HSE06-D3(BJ)//r²SCAN+rVV10 gives the etch step (*Si)3SiBr + HF(g) → (*Si)3SiF + HBr(g) (HF replacing Br) on Si(111), with one Br on each top Si atom (1.15 nm² cell) (remark: its k-points omit Γ, so the gap may be too wide) a calculated band gap of the thin slab before the reaction step, including surface states of 1.71 eV, a position of the slab's highest filled level prior to reaction, with the vacuum level set to zero of -6.01 eV, an energy of the lowest unoccupied state of the initial slab, referenced to vacuum of -4.29 eV, a calculated thin-slab energy gap at the reaction saddle point, taking surface states into account of 1.72 eV, a calculated thin-slab band gap including surface states after the reaction step and removal of any gaseous product of 1.73 eV and a highest occupied orbital energy ε<sub>HOMO</sub> of the slab relative to E<sub>vac</sub> (post-step, any volatile product removed) of -6.11 eV.
HSE06-D3(BJ)//r²SCAN+rVV10 gives the etch step (*O)2SnF2 + H2O(g) → (*O)SnF2(OH) + *OH (H2O breaking the Sn-O back bond; once the site has reacted with 1 HF; Sn in place of the reacting Si atom; the site also has a dative bond to *OH) on α-cristobalite SiO<sub>2</sub> cut along the (101) plane and hydroxylated to 4.9 Q³ Si–OH groups per nm² (periodic slab with a lateral area of 1.63 nm²) a calculated band gap of the thin slab before the reaction step, including surface states of 6.07 eV, a position of the slab's highest filled level prior to reaction, with the vacuum level set to zero of -9.27 eV, an energy of the lowest unoccupied state of the initial slab, referenced to vacuum of -3.20 eV and a calculated E<sub>gap</sub> (thin slab, incl. surface states, products adsorbed) of 6.19 eV.
HSE06-D3(BJ)//r²SCAN+rVV10 gives the etch step (*N)2(*NH)GeF + H2O(g) → (*N)2GeF(OH)···*NH2 (H2O adding across the Ge-N back bond (to *NH); Ge in place of the reacting Si atom) on β-Si3N4(0001) with 6.0 NH2 and 6.0 NH per nm² (1.50 nm² cell) a calculated band gap of the thin slab before the reaction step, including surface states of 4.38 eV, a position of the slab's highest filled level prior to reaction, with the vacuum level set to zero of -5.09 eV, an energy of the lowest unoccupied state of the initial slab, referenced to vacuum of -0.70 eV, a calculated thin-slab energy gap at the reaction saddle point, taking surface states into account of 4.44 eV and a calculated E<sub>gap</sub> (thin slab, incl. surface states, products adsorbed) of 4.34 eV.
HSE06-D3(BJ)//r²SCAN+rVV10 predicts that the etch step (*Ge)(*GeH)2GeH + H2O(g) → (*Ge)(*GeH)2Ge(OH) + H2(g) (H2O replacing H) on H-terminated Ge(110) (one H per surface Ge atom) (periodic slab with a lateral area of 1.36 nm²) (remark: its k-points omit Γ, so the gap may be too wide) has a calculated band gap of the thin slab before the reaction step, including surface states of 2.47 eV, a position of the slab's highest filled level prior to reaction, with the vacuum level set to zero of -5.13 eV, an energy of the lowest unoccupied state of the initial slab, referenced to vacuum of -2.66 eV, a calculated thin-slab energy gap at the reaction saddle point, taking surface states into account of 2.39 eV, a calculated thin-slab band gap including surface states after the reaction step and removal of any gaseous product of 2.47 eV and a highest occupied orbital energy ε<sub>HOMO</sub> of the slab relative to E<sub>vac</sub> (post-step, any volatile product removed) of -5.30 eV.